Simulation summary

Formula, Space group, Functional, Result
Sc5HfN4, C2/m, r2SCAN, bulk modulus 152 GPa
TiNb6Au, "Amm2, #38", r2SCAN, "electrons per atom (filled shells, Ti 3d) 2.8; band centre from the Fermi level (filled shells, Ti 3d) -1.31 eV; electrons per atom (filled shells, Nb 4d) 4.3; band centre from the Fermi level (filled shells, Nb 4d) -1.80 eV; electrons per atom (filled shells, Au 5d) 9.4; band centre from the Fermi level (filled shells, Au 5d) -5.49 eV"
Fe17O18, "P-1, #2", r²SCAN+U shifted to the HSE06 gap, refractive index at 589 nm (at 41° from b) 1.51; refractive index at 589 nm (at 27° from c) 2.30; refractive index at 589 nm (at 31° from a) 2.40
Cs4GeTe6, "P2_1/c, #14", r²SCAN+rVV10, mean electron mass 0.97 m_e
Cs2SbF8, "C2/m, #12", r²SCAN + spin-orbit coupling, magnetic anisotropy constant 0.0030 MJ/m³; magnetic anisotropy energy 0.0024 meV per magnetic atom
YSc5In4, "P4/mmm, #123", r2SCAN, field gradient Vzz (Y) -1.03 ×10²¹ V/m²; field gradient's asymmetry (Y) 0.00
LaIrPdGe2, "P4/nmm, #129", r2SCAN, interband ε2 (0.5 eV) 42; interband ε2 (0.75 eV) 36; interband ε2 (1 eV) 27; interband ε2 (1.25 eV) 21; interband ε2 (1.5 eV) 20; interband ε2 (2 eV) 14
YIrCu, Imma, r2SCAN, absorption of a small sphere in water (400 to 700 nm) 14 μm²/μm³; absorption of a small sphere in water (700 to 1350 nm) 4.7 μm²/μm³
C12H12N4O8P2Zn2, "P2_1/c, #14", r²SCAN+rVV10, hole mass (at 16° from c) 6.4 m_e; hole mass (at 16° from the normal to the bc plane) 23 m_e
TlPb2IrO8, "Cmmm, #65", r2SCAN, nearest neighbours (Ir–O) 1.94 Å; nearest neighbours (Tl–O) 2.13 Å; nearest neighbours (Pb–O) 2.16 Å
Hf6ZrTi2, "P6/mmm, #191", r2SCAN, unscreened plasma energy of free electrons 2.83 eV; least unscreened plasma energy over polarisations 2.52 eV; lowest plasmon 16.84 eV; sunlight absorbed by an opaque piece 42 %; daylight through a 10 nm film 18 %; width of hyperbolic range 0.00 eV
SiSe, "C2, #5", HSE06, calculated band gap 0.4 eV
LaCu4Au8, I4/mmm, r2SCAN, "electrons per atom (filled shells, La 5d) 2.2; band centre from the Fermi level (filled shells, La 5d) -3.61 eV; electrons per atom (filled shells, La 4f) 0.2; band centre from the Fermi level (filled shells, La 4f) -2.82 eV; electrons per atom (filled shells, Cu 3d) 9.8; band centre from the Fermi level (filled shells, Cu 3d) -2.65 eV"
Ra2LuBiO6, "Fm-3m, #225", r2SCAN, "electrons per atom (filled shells, Lu 5d) 1.4; band centre from the valence band top (filled shells, Lu 5d) -2.35 eV; electrons per atom (filled shells, Lu 4f) 14; band centre from the valence band top (filled shells, Lu 4f) -1.60 eV; electrons per atom (filled shells, Bi 6s) 1.0; band centre from the valence band top (filled shells, Bi 6s) -8.41 eV"
V2W4Mo, P1, r2SCAN, states at the Fermi level 0.45 per eV per atom
CaScNi2Si4, Amm2, r2SCAN, nearest neighbours (Ni–Si) 2.18 Å; nearest neighbours (Sc–Ni) 2.94 Å; nearest neighbours (Ca–Si) 2.97 Å